According to HSE06, an In vacancy near the interface of Al2O3 on In0.5Ga0.5As(110) (2.6 Å into the In0.5Ga0.5As from interface 2, the lower (110) face of In0.5Ga0.5As against Al2O3, at a site bonded to 4 As) (remark: one site in one model; one charge is only metastable; the defect moves or rebonds away from this site; this method missed its lab check) has a transition level above valence band of In0.5Ga0.5As (+2/+1) of -0.38 eV, a transition level below conduction band of In0.5Ga0.5As (+2/+1) of 0.89 eV, a transition level above valence band of amorphous Al2O3 (+2/+1) of 2.93 eV and a transition level below conduction band of amorphous Al2O3 (+2/+1) of 2.51 eV.
At the DD-PBE0 on HSE06 geometries level, a Mn atom occupying a Ga lattice site complexed with a Ca atom occupying a Ga lattice site (Mn_{Ga}–Ca_{Ga}) in hexagonal GaN (charge +1, spin 1, about Cs symmetry, nucleus: Mn with 4 N at 1.73 to 1.83 Å, part of the defect and with the most spin) (remark: transition-metal guests' couplings missed their lab check; the orbital term is left out, and may be large) shows an isotropic ⁵⁵Mn hyperfine coupling a of -76.4 MHz and an axial ⁵⁵Mn hyperfine coupling b (A∥ = a + 2b) of 15.2 MHz.
At the HISS level, a near-interfacial As-centered dangling bond (back-bond atoms: 2 Ga) in Al2O3-covered, As-terminated GaAs(001) (0.7 Å into the GaAs from interface 1, the upper As-terminated (001) face of GaAs against Al2O3, total charge -1, reaction: As-H + H in a bond of the channel → bare As + H2) (remark: one path at one site in one model; the bonds that change differ from those named; the H2 is bound to the site; an end point may not be fully relaxed; more than one step, with one saddle converged; the path dips below its end; not checked against measurements) shows a reverse barrier of 0.49 eV.
According to PBEsol on HSE06 geometries, Al on La's site next to N on O's site in hexagonal La2O3 (P-3m1) (charge 0, spin 1/2, on the O site with 6 La at a mean 2.73 Å, about Cs symmetry, nucleus: La with 6 O at 2.39 to 2.74 Å and 1 N at 2.43 Å, 2.43 Å from the atom with the most spin) (remark: this charge is never the stable one; the isotropic part lacks core polarization) has an isotropic ¹³⁹La hyperfine coupling a of 212 MHz and an axial ¹³⁹La hyperfine coupling b (A∥ = a + 2b) of 69.4 MHz.
At the r2SCAN level, an O atom (neighbours In at 2.10 Å (which has 5 O), In at 2.15 Å (5 O), In at 2.18 Å (4 O); 2.34 Å from the defect) at an O vacancy with one H 3.6 Å away (charge -1; as H on metal; the missing O was bonded to 2 In, 1 Ga and 1 Zn; the metals nearest to the vacant site are Zn at 1.8 Å, In at 1.8 Å, Zn at 2.5 Å, In at 2.7 Å and In at 3.5 Å) in a-InGaZnO (In:Ga:Zn = 4:1:1) (remark: not checked against measurements; a learned potential made the glass; it may ionize in a larger cell; metals trap two of the electrons, and in HSE06 such forms are almost never as stable as charge +1; without the cell's charged background, about 0.2 eV higher per unit of positive charge; with the core hole its sign may differ) shows an initial-state O 1s binding-energy shift (relative to its element's mean in the defect-free film) of -0.51 eV and an initial-state O 1s binding-energy shift (relative to the same atom without the defect) of -0.86 eV.
According to HSE06 ΔSCF on r2SCAN+rVV10 geometries, a C atom (in C5H5O3Ru; bonded to H, O and 2 C; one of 2 alike) of the adsorbed product of the step O-Ru(C5H5)* + O3 → O-Ru(C5H5O3)* (earlier: RuCp2 binds at O-H and loses Cp as CpH) on OH-terminated α-cristobalite SiO2(101) bearing 4.9 single Si–OH groups per square nanometer (coverage 0.61 per nm²) (remark: not checked against measurements; the product may have lower forms) has a core-level C 1s binding-energy shift (relative to C bonded to H, 2 C and Ru in gaseous RuCp2) of 2.04 eV.
At the one-shot HSE06 on r2SCAN+rVV10 orbitals and geometries level, a free-standing (100) slab of polar orthorhombic (Pca21) ZrO2 with 6 cation layers (polar axis c, with 1 × (O replaced by 2 F) on each face per 26 Å² cell) (remark: not checked against measurements; the bare film is only metastable) shows an energy change from the bare film (per O replaced by 2 F, taking up HF and giving off H2O, negative if favorable) of -2.401 eV and a change in ionisation energy from the bare film (from the bulk band edge, mean of both faces) of 0.40 eV.
According to r2SCAN on r2SCAN+rVV10 geometries, a surface Hf atom (bonded to 6 O, and to F of the adsorbate; 2.7 Å below the adsorbate-free surface's top heavy atom; one of 2 alike) beside reacted hexafluorobutadiene (split into F (on Hf) and C4F5 (on O)) on hydroxylated m-HfO2(-111) termination (per nm²: 2.3 terminal OH, 2.3 μ-OH, 2.3 H2O) (coverage 0.76 per nm²) (remark: other products may be lower) has a Bader charge of Hf (ground state) of 2.65 e, a Bader charge of Hf (with the core hole, counting its charge) of 2.81 e and a range of the initial-state Hf 4f7/2 shifts over the like atoms (highest less lowest) of 0.17 eV.
According to HSE06 ΔSCF, a Si atom (bonded to 4 O at 1.60 to 1.65 Å; 3.1 Å from the defect's centre; 1.7 Å into the amorphous SiO2 from the interface) at interstitial H (charge -1; 1.1 Å into the orthorhombic HfO2 from the interface) in a stack of o-HfO2(100) on a-SiO2 (remark: atoms' shifts narrowly missed their lab check; one small model of the interface; the frozen core made Si's shifts 12% too large in test molecules) has a core-level Si 2p binding-energy shift (relative to the same atom without the defect) of -0.34 eV.
According to harmonic transition-state theory on RPBE//rev-vdW-DF2, the reaction chd* → cyclo[CH2CHCHCHCHCH]* + H* on Rh(111) precovered with 7.9 CO per nm² (1.01 nm² cell, chd: 1,3-cyclohexadiene) (remark: the reactant is unbound in this method, so this means little) has a log10 of the forward rate constant in s⁻¹ (200 °C) of 9.4, a log10 of the forward rate constant in s⁻¹ (300 °C) of 10.0 and a log10 of the forward rate constant in s⁻¹ (400 °C) of 10.4.
According to rev-vdW-DF2, an ordered monolayer of the thiol C8H18S (R-SH → RS* + H*, R = octyl, H* on a surface anion) on bare β-Ga2O3(010) (4.37 molecules per nm², 3 per cell) (remark: not checked against measurements; the uncoated surface has a lower, rebuilt form) has a reaction energy per molecule (from the uncoated surface and the gas, negative if favourable) of -2.49 eV and a reaction energy per area (from the uncoated surface and the gas, negative if favourable) of -10.9 eV/nm².
According to PBEsol, randomly distributed W_Al substitutional defects in cubic Al (Fm-3m, No. 225) (2.9 per 100 lattice sites) has a density of states at the Fermi level of 0.40 states/(eV atom).